Simulation summary

harmonic transition-state theory on RPBE//rev-vdW-DF2 predicts that the reaction cymene* + O* → cyclo[C(CH(CH3)2)CHCHC(CH2)CHCH]* + OH* on Ru(0001) (cymene: p-cymene) has a log10 of the forward rate constant in s⁻¹ (200 °C, per site at unit coverages) of 1.3, a log10 of the forward rate constant in s⁻¹ (300 °C, per site at unit coverages) of 3.4, a log10 of the forward rate constant in s⁻¹ (400 °C, per site at unit coverages) of 4.9 and a log10 of the backward rate constant in s⁻¹ (300 °C, per site at unit coverages) of 4.5.